| Compound | Symmetry | System | Functional | Remark | Result | experiment |
|---|---|---|---|---|---|---|
| MgLa2SnO6 | R-3 | - | LDA | doubtful | hole mass (harmonic mean over directions) 1.658 m_e | - |
| BaSrHgGe | F-43m | - | PET-OMAD-S (machine-learned potential) | without LO-TO splitting | highest zone-center phonon 103 cm-1 | - |
| Pb2Mg2SSe3 | P3m1 | - | PBEsol | - | electron effective mass 0.42 m_e | - |
| La2Pt8P | Amm2 | +1.6% axial strain in the [100] direction | PET-OMAD-S (machine-learned potential) | - | volume 18.4 Å³/atom | - |
| WTiS2Se2 | P-6m2 | -1.2% biaxial strain in the (0001) plane | r2SCAN+D3(BJ) | - | lattice constant a 3.276 Å; lattice constant c 12.52 Å; density 6.475 g/cm³; mean distance to the nearest neighbour 2.472 Å; shortest distance from Ti to its first shell of neighbours 2.418 Å; longest distance from Ti to its first shell of neighbours 2.418 Å | - |
| Mg2SOCl2 | C2 | - | LDA | doubtful | electron effective mass 0.45 m_e | - |
| LaRhSi2 | Cmcm | - | SCAN | - | theoretical band gap 0.00 eV | band gap = 0 eV (oC16 (CeNiSi2 type), a metal, no gap) |
| NiPd4In | Cmmm | - | r²SCAN | - | density 11.08 g/cm³; mean distance to the nearest neighbour 2.705 Å; lattice constant a 4.009 Å; lattice constant b 11.18 Å; lattice constant c 4.007 Å; mean distance from the Ni site to its 12 nearest neighbours 2.748 Å | - |
| Cu2SiSe3 | Cc | - | PBEsol | doubtful: it relaxed to a cell whose proportions differ from the given one's by over 8% | median energy of the optical transitions 2.975 eV; energy relative to the Imm2 order -5.117 meV/atom | - |
| Ag2CoSnS4 | I-4 | +1% biaxial strain in the (001) plane, other dimensions held | PBEsol | doubtful: the gap is so narrow that the bands may be crossed or inverted | theoretical band gap 0.07 eV | - |
| La2NP | P4/nmm | - | optPBE-vdW | - | density of states within about 0.2 eV of the Fermi level 0.116 states/eV per atom | - |
| tantalum carbide | P6_3/mmc | atoms initially in the NiAs-type arrangement | PBEsol | - | theoretical band gap 0.00 eV | - |